Calculated properties

GeSb<sub>2</sub>S<sub>2</sub>Te<sub>2</sub> [R3m], shear strain of +3.6% between the [11-20] and [0001] directions by rVV10 → computed E<sub>g</sub> 0.0 eV
PdPtSn<sub>2</sub> [Pmn2<sub>1</sub>] by rMS-RPBEl → density of states within about 0.4 eV of the Fermi energy 0.267 states/eV per atom, ΔH<sub>mix</sub> relative to PdSn (Pnma) and PtSn (Pnma) -13.25 meV/atom
CoRh<sub>2</sub>Pt [I-4m2] by r²SCAN → volume per atom 14 A^3/atom
CaCu<sub>3</sub>B [P-6m2] by HSE06 → computed E<sub>g</sub> 0.0 eV
CsRbK2Au2Sb2 [Pm] by PBEsol → B<sub>0</sub> 17 GPa
FeAl<sub>2</sub>Si [P6<sub>3</sub>/mmc] by SevenNet-l3i5 (machine-learned potential) (remark: without LO-TO splitting) → ω<sub>max</sub>(Γ) 375 cm⁻¹
NaBTiO4 [I-4] by PET-OMat-S (machine-learned potential) → B<sub>0</sub> 61 GPa
Pd<sub>3</sub>PtS<sub>8</sub> [P-3m1] by r2SCAN+rVV10 → density of states within about 0.4 eV of the Fermi energy 0.256 states/eV per atom
NaLi<sub>2</sub>N<sub>9</sub> [C2/m] by r²SCAN (remark: doubtful) → direction-averaged hole mass m<sub>h</sub> (harmonic mean) 2.050 m_e
TaRhPt [P6<sub>3</sub>/mmc] by PBEsol → density of states within about 0.2 eV of the Fermi energy 0.469 states/eV per atom, Voigt–Reuss–Hill shear modulus 80.03 GPa, Hill Young's modulus E<sub>H</sub> 219.0 GPa, second-order elastic constant C<sub>11</sub> 430.2 GPa, second-order elastic constant C<sub>12</sub> 244.0 GPa, second-order elastic constant C<sub>13</sub> 169.1 GPa
R-Nb2O5 [C2/m], +2% uniaxial strain along [010], other dimensions held by PBEsol → minimum optical phonon frequency ω<sub>min</sub> at the Γ point (imaginary modes negative) 118.3 cm⁻¹, mean electronic dielectric constant ε<sub>∞</sub> 5.294, n<sub>avg</sub> (long-wavelength limit, mean over directions) 2.301; vs experiment: unstrained Nb2O5 (B, C2/c): refractive index = 2.64 (at 632.8 nm)
Li<sub>4</sub>NCl [R-3m], biaxial ε<sub>∥</sub> = +0.5%, (0001) plane by LDA → volume per atom 12 A^3/atom